Calculated properties

Sr4CrMoO8 (#12) (T = 300 K) was studied in r2SCAN+U, where its lattice thermal conductivity along the a axis equals 5.9 W m-1 K-1, its lattice contribution to the b-axis thermal conductivity equals 5.0 W m-1 K-1 and its κ_lat (c axis) equals 5.8 W m-1 K-1.